{"formula": "merenskyite (palladium ditelluride)", "case": "pressurized to 1.5 GPa", "xc": "DFT-r2SCAN", "remark": "without LO-TO splitting", "top optical phonon [cm-1]": 182}
{"formula": "tetragonal TiZrBa2O6", "sg": "P4mm, no. 99", "case": "input geometry with Cm symmetry", "xc": "DFT-PBE", "remark": "without LO-TO splitting", "top optical phonon [cm-1]": 725}
{"formula": "Ta2Si3C5", "sg": "P3m1", "xc": "MACE-MPA-0 (machine-learned potential)", "remark": "without LO-TO splitting", "top optical phonon [cm-1]": 782}
{"formula": "CoPtSi2", "sg": "Pmm2", "xc": "PET-OMat-S (machine-learned potential)", "remark": "without LO-TO splitting", "top optical phonon [cm-1]": 388}
{"formula": "rhombohedral Cu3AsSe3S", "sg": "R3m, no. 160", "xc": "PET-OMat-S (machine-learned potential)", "remark": "without LO-TO splitting", "top optical phonon [cm-1]": 302}
{"formula": "tetragonal Si2C3", "sg": "I-4m2, no. 119", "case": "-1.2% [001] uniaxial strain", "xc": "DFT-PBEsol", "remark": "without LO-TO splitting", "top optical phonon [cm-1]": 1016}
{"formula": "Ba2PbO4", "sg": "Pbam", "xc": "DFT-PBEsol", "remark": "without LO-TO splitting", "top optical phonon [cm-1]": 494}
{"formula": "orthorhombic InGaAsBi", "sg": "Pmm2, no. 25", "case": "in the unit cell of InGaAsSb", "xc": "PET-OMat-S (machine-learned potential)", "remark": "without LO-TO splitting", "top optical phonon [cm-1]": 213}